Computed values

PBEsol predicts that ordered Mg0.5Zn0.5S in P-4m2 has a static ε_r of 7.9. PBEsol predicts that LaCuOSe (lanthanum copper oxyselenide) in P4/nmm (+1% uniaxial strain along [100]) has a static ε_r of 20.7. PBE gives KNaH2S2 in Pm (-0.5% biaxial strain in the (001) plane) a static ε_r of 13.2. PBEsol predicts that KBe2BO3F2 in R32 (started as R32) has a static ε_r of 5.7. PBEsol predicts that cubic rubidium hexabromostannate(IV) (at 3 GPa) (remark: doubtful) has a static ε_r of 7.2. r2SCAN predicts that Sc2InN3 in P-3m1 (+1% biaxial strain in the (10-10) plane) has a static ε_r of 45.7. PBE gives GaAl4PAs4 in R3m (-1% biaxial strain in the (0001) plane) a static ε_r of 11.9. PBEsol predicts that phenacite-type trigermanium tetranitride (+0.75% biaxial strain in the (0001) plane) has a static ε_r of 10.2. In experiments on Ge3N4 (phase not stated), the static permittivity is 6.5 (film).